Simulation summary

We ran PBEsol on CaAgNiP₂ (I4̄m2) and found that its electronic DOS in a window of about ±0.2 eV centered on the Fermi energy is 0.260 states/eV per atom.
We ran EAM (force field) on Fe2PtNi5 (P4/mmm) (-0.5% uniaxial strain along [001]) and found that its energy relative to the unstrained structure is 0.073 meV atom⁻¹ and its uniaxial stress σ (positive in tension) is -0.400 GPa.
We ran r2SCAN on Ge₂Si (P3m1) (uniaxial [112̄0] strain of +2%, laterally clamped) and found that its average nearest-neighbour interatomic distance is 2.420 Å, its minimum distance from Si to its nearest neighbors is 2.399 Å and its longest Si–neighbour distance in the first coordination sphere is 2.433 Å.
When WMoO₂S₂ (P6̄m2) (external pressure of 2 GPa) is calculated with PBE+D3(BJ), the ΔV/V0 is -3.119 %.
When wurtzite GaAs (+1.5% [0001] uniaxial strain) is calculated with PBEsol, the energy relative to the unstrained structure is 2.206 meV atom⁻¹ and the uniaxial stress σ (positive in tension) is 2.060 GPa.
When HfSTe (P6̄m2) is calculated with LDA, the electronic DOS in a window of about ±0.2 eV centered on the Fermi energy is 0.527 states/eV per atom.
We ran PET-MAD-S 1.6 (machine-learned potential) on Ti₅Se₄ (I4/m) (under biaxial strain of +1.5% in the (001) plane) and found that its energy relative to the unstrained structure is 4.545 meV atom⁻¹ and its mean in-plane stress (negative in compression) is 2.594 GPa.
When gray tin (Sn) (under biaxial strain of -0.75% in the (001) plane) is calculated with r2SCAN+SOC, the calculated bandgap energy is 0.00 eV. In experiments on unstrained Sn (α (gray tin), Fd-3m), the band gap is 0.0 eV (zero-gap).